{"compound": "SrZrSe₃ (strontium zirconium selenide)", "space_group": "P6₃/mmc, No. 194", "system": "at 1 GPa", "method": "RPBE", "remark": "doubtful", "density of states within about 0.2 eV of the Fermi level [states/eV per atom]": 0.205}
{"compound": "fluorite-type PtSn₂", "method": "AM05", "density of states within about 0.2 eV of the Fermi level [states/eV per atom]": 0.338, "shear modulus (Hill average) [GPa]": 29.51, "Young's modulus (Hill average) [GPa]": 81.07, "elastic constant C11 [GPa]": 153.4, "elastic constant C12 [GPa]": 83.36, "elastic constant C44 [GPa]": 26.31}
{"compound": "NaGaOS", "space_group": "P3m1", "method": "PW91", "density of states within about 0.2 eV of the Fermi level [states/eV per atom]": 0.308}
{"compound": "Zr₃VC₄", "space_group": "Pm-3m, No. 221", "method": "WC", "density of states within about 0.2 eV of the Fermi level [states/eV per atom]": 0.340}
{"compound": "FeB-type TiSi", "space_group": "Pnma", "method": "PW91", "density of states within about 0.2 eV of the Fermi level [states/eV per atom]": 0.300}
{"compound": "Hf₂Nb₃C₂N₃", "space_group": "C2/m, No. 12", "system": "+4.5% shear strain between [010] and [100]", "method": "PBE", "density of states within about 0.2 eV of the Fermi level [states/eV per atom]": 0.357}
{"compound": "Ga₃AlN₃As", "space_group": "P3m1, No. 156", "method": "PBE", "density of states within about 0.2 eV of the Fermi level [states/eV per atom]": 0.163}
{"compound": "rutile vanadium dioxide", "method": "PBEsol", "density of states within about 0.2 eV of the Fermi level [states/eV per atom]": 0.507, "spin polarisation near the Fermi level [%]": 82.44, "largest spin moment on one atom [μB]": 1.013}
{"compound": "Tb₃Al", "space_group": "Pm-3m, No. 221", "system": "-1% uniaxial strain along [111]", "method": "PBE", "density of states within about 0.2 eV of the Fermi level [states/eV per atom]": 4.152, "mean Fermi velocity [10⁵ m/s]": 0.784, "spin polarisation near the Fermi level [%]": -72.13, "largest spin moment on one atom [μB]": 5.742, "energy relative to the unstrained cell [meV/atom]": 0.667, "uniaxial stress, positive in tension [GPa]": -0.867}
{"compound": "PtCu2", "space_group": "Fm-3m", "method": "WC", "density of states within about 0.2 eV of the Fermi level [states/eV per atom]": 0.397, "elastic constant C11 [GPa]": 148.0, "elastic constant C12 [GPa]": 148.9, "elastic constant C44 [GPa]": -1.22}
{"compound": "TlBiOSe", "space_group": "P4/mmm", "method": "PBE+D3(BJ)", "remark": "doubtful", "density of states within about 0.2 eV of the Fermi level [states/eV per atom]": 0.661, "mean Fermi velocity [10⁵ m/s]": 4.330}
{"compound": "L12 LuAl₃", "method": "LDA", "density of states within about 0.2 eV of the Fermi level [states/eV per atom]": 0.307}
{"compound": "PbGe₇", "space_group": "P3m1, No. 156", "system": "+1.2% uniaxial strain along [1-100]", "method": "GFN1-xTB (tight binding)", "density of states within about 0.2 eV of the Fermi level [states/eV per atom]": 0.111, "energy relative to the unstrained cell [meV/atom]": 0.591, "uniaxial stress, positive in tension [GPa]": 0.680}
{"compound": "B2NP", "space_group": "P-3m1", "method": "LDA", "density of states within about 0.2 eV of the Fermi level [states/eV per atom]": 0.288}
{"compound": "AgCdO₂", "space_group": "R-3m, No. 166", "method": "LAK", "density of states within about 0.2 eV of the Fermi level [states/eV per atom]": 0.808, "mean Fermi velocity [10⁵ m/s]": 3.392}
{"compound": "Pd₂Pt₂GeSi₃", "space_group": "Pm, No. 6", "method": "PBE", "density of states within about 0.2 eV of the Fermi level [states/eV per atom]": 0.285}
{"compound": "NaLiNi₂O₄", "space_group": "C2/m, No. 12", "system": "+2% biaxial strain in the (001) plane", "method": "PBE", "remark": "doubtful", "density of states within about 0.2 eV of the Fermi level [states/eV per atom]": 0.280}
{"compound": "fcc metallic rhodium", "method": "PBE+SOC", "density of states within about 0.2 eV of the Fermi level [states/eV per atom]": 1.372, "mean Fermi velocity [10⁵ m/s]": 5.705}
{"compound": "MnP-type iron monophosphide", "method": "LAK", "remark": "doubtful", "density of states within about 0.2 eV of the Fermi level [states/eV per atom]": 0.079}
{"compound": "Pt2Si", "space_group": "P63/mmc", "system": "on the lattice of Ni2Si", "method": "rSCAN", "density of states within about 0.2 eV of the Fermi level [states/eV per atom]": 0.322}
{"compound": "Ti₂BSn", "space_group": "P6₃/mmc, No. 194", "method": "PBE", "density of states within about 0.2 eV of the Fermi level [states/eV per atom]": 0.353}
{"compound": "WMoCu₅Ir", "space_group": "Amm2, No. 38", "method": "LDA", "density of states within about 0.2 eV of the Fermi level [states/eV per atom]": 0.641}
{"compound": "IrPt₃", "space_group": "P4/mmm, No. 123", "system": "+1.2% shear strain between [100] and [001]", "method": "rev-vdW-DF2", "density of states within about 0.2 eV of the Fermi level [states/eV per atom]": 1.652, "energy relative to the unstrained cell [meV/atom]": 0.812, "shear stress [GPa]": 1.448}
{"compound": "Pb₂ZrNbO₆", "space_group": "P4/mmm, No. 123", "system": "+2.4% uniaxial strain along [100], other dimensions held", "method": "PBE", "density of states within about 0.2 eV of the Fermi level [states/eV per atom]": 0.408}